Computed values

Calculations on Sc3PtGaAl2Ge2 (Amm2) with r2SCAN yield an elastic shear modulus of 66.0 GPa, a modulus of elasticity in tension of 165 GPa, a lateral contraction ratio ν of 0.25, a density ρ of 6.33 g cm⁻³, a bulk modulus (K) of 111 GPa and a universal anisotropy index A^U of 0.42.